Computed values

With LDA, we obtain for v_C⁰ (site 1 of 4) in ordered Sn₂.₅Ge₀.₅C₂ [Cm, no. 8] (30-atom cell, from the pure elements) (remark: doubtful: it includes the strain energy of another functional's geometry) an energy of formation of -2.56 eV.
Calculations on Si_Sn⁰ in ordered Sn₀.₂Si₀.₈C [P3m1, no. 156] (40-atom cell, from the pure elements) with r²SCAN yield an energy of formation of -3.26 eV.
Calculations on v_Ru⁰ in hcp Ru [P6₃/mmc, no. 194] (36-atom cell, from the pure elements) with r²SCAN (remark: doubtful: it includes the strain energy of another functional's geometry) yield an energy of formation of 2.69 eV.
Calculations on Hᵢ⁰ in TaWMoSi₆ [Cm, no. 8] (27-atom cell, from the pure elements) with SCAN (remark: doubtful: it includes the strain energy of another functional's geometry) yield an energy of formation of 0.70 eV.